Computed values

When phosphorus on the selenium site in Sn3PtS7Se (No. 160) (1 in 4) is calculated with r2SCAN meta-GGA, the net spin magnetisation per cell is 1 μ_B and the maximum local spin moment is 0.386 μ_B.